Simulation summary

orthorhombic BiInO3 (Cmc2_1) | HSE06 | theoretical minimum direct energy gap: 3.15 eV
orthorhombic Sc2AlN3 (Pmn2_1) | r2SCAN | theoretical minimum direct energy gap: 0.64 eV